compound, system, method, remark, result
SiMe3(NMe2) adsorbed on amorphous InGaZnO4 with 6.9 OH per nm², "adsorbed as the whole molecule, 0.86 per square nanometre", r2SCAN+rVV10, "one small patch, and a learned potential made the glass; the surface is metastable, as it has a lower form", deformation energy of the surface 0.29 eV; deformation energy of the adsorbate 0.10 eV; interaction energy of the deformed adsorbate and surface -1.40 eV; nonlocal dispersion term of the adsorption energy -0.52 eV
reaction 5 TaF5(g) + 37/4 SiCl4(g) + 37/2 H2(g) → Ta5Si3(s) + 25/4 SiF4(g) + 37 HCl(g), -, RPBE//rev-vdW-DF2, "this method missed its lab check, putting depositions too far uphill", electronic reaction energy 17.94 eV; reaction free energy with each gas at 1 bar (200 °C) 10.72 eV; reaction free energy with each gas at 1 bar (300 °C) 9.18 eV; reaction free energy with each gas at 1 bar (400 °C) 7.65 eV
the gas-phase dissociation IrH(PF3)4 → IrH(PF3)3 + PF3, -, B2GP-PLYP-D3(BJ)//ωB97X-D3(BJ), not checked against measurements, bond dissociation energy at 0 K 1.95 eV
bixbyite In2O3, "N_O defect, charge 0, spin 1/2, about C1 symmetry, nucleus: O with 4 In at 2.17 to 2.21 Å, 2.84 Å from the atom with the most spin", r2SCAN on HSE06 geometries, in a test radical the isotropic part was over 25% off the all-electron value, isotropic ¹⁷O hyperfine coupling a -11.9 MHz; axial ¹⁷O hyperfine coupling b (A∥ = a + 2b) -7.65 MHz
amorphous SiO2 with 4.1 OH per nm², "dimethylbis(methylcyclopentadienyl)hafnium adsorbed on a full inhibitor layer of bis(dimethylamino)dimethylsilane (bound by SiMe2(NMe2)2 + H* → SiC4H12N* + C2H7N; 2.1 per nm²), less one molecule per cell,, 1.45 nm² cell", transition-state theory on optB88-vdW//r2SCAN+rVV10, not checked against measurements; one patch of a glass that a learned potential made; the reference layer relaxed to a lower form; the slab has a lower form; with estimated vibrations, Arrhenius activation energy of molecular desorption (250 °C) 1.12 eV; log10 of the rate constant of molecular desorption in s⁻¹ (150 °C) 5.0; log10 of the rate constant of molecular desorption in s⁻¹ (250 °C) 7.6; log10 of the rate constant of molecular desorption in s⁻¹ (350 °C) 9.3
amorphous In-Zn oxide (In:Zn = 1:1), "In atom (bonded to 6 O; 3.73 Å from the defect) at an O vacancy holding one H (charge -1; as H on metal; the missing O was bonded to 2 In and 1 Zn; nearest metals In at 1.6 Å, In at 1.8 Å, Zn at 2.3 Å, In at 3.2 Å and In at 3.3 Å)", r2SCAN, "such values missed their lab check, which had only other elements; a learned potential made the glass; the structure isn't a minimum in HSE06; it may ionize in a larger cell; metals trap two of the electrons, and in HSE06 such forms are almost never as stable as charge +1", quadrupole coupling C_Q of ¹¹⁵In 237 MHz; field-gradient asymmetry η 0.53
interstitial F in amorphous In-Ga-Zn oxide (In:Ga:Zn = 3:1:2), "at a site where it rests at charge -1 as a fluoride ion, with F bonded to In at 2.17 Å, In at 2.26 Å, Fermi level at the conduction band minimum, against ½F2", HISS, a learned potential made the glass; not checked against measurements; one site in one model, formation energy (charge -1) -4.40 eV
nucleophilic cleavage by F⁻ of the Si–N bond in the Si(NH2)3-NH2 cluster model of Si3N4 in aqueous media, "with 3 extra explicit water molecules and 1 M etchant, via an associative route", PBE0-D3(BJ)/SMD//B3LYP-D4, this method missed its lab check; ωB97M-V's Si-N barriers are far below those from measured etch rates, "Gibbs energy barrier at 25 °C (largest rise from the reactants or any minimum reached first) 75.1 kJ/mol; log10 of the Eyring rate per bond in s⁻¹ (25 °C, 1 mol/L of etchant) -0.4"